Calculated properties

Within r2SCAN, Rh2O3 in R-3c is found to have a formation energy of -0.89 eV/atom. In experiments on Rh2O3 (phase not stated), the formation enthalpy is -0.794 eV/atom (298 K).
Within r2SCAN, rhombohedral AlPd is found to have a formation energy of -0.92 eV/atom. Experiment gives AlPd (phase not stated) a formation enthalpy of -180 kJ/mol.
GaKI2 in Cmcm was studied in r²SCAN+rVV10, where its formation energy equals -0.94 eV/atom.
CaAu in I41/amd was studied in PBE, where its formation energy equals -0.80 eV/atom.
GeO5S in C2/c was studied in r2SCAN, where its formation energy equals -1.45 eV/atom.
Within PBE, Pb3Th in Pm-3m is found to have a formation energy of -0.23 eV/atom.
AgYS2 in Pnma was studied in r²SCAN+rVV10, where its formation energy equals -1.57 eV/atom.
Al2CuZr in P4/mmm was studied in r2SCAN, where its formation energy equals -0.44 eV/atom.